First-principles data

Within DFT (r2SCAN), Sr₆RhGa₂ [#189] is found to have a distance between the nearest strontium and rhodium atoms of 3.09 Å and a distance between the nearest strontium and gallium atoms of 3.47 Å.
Within DFT (r2SCAN), Pt₂Ga [#62] is found to have a real dielectric function ε_1(633 nm) of -5.6 and an optical dielectric constant (imaginary part, 633 nm) of 24.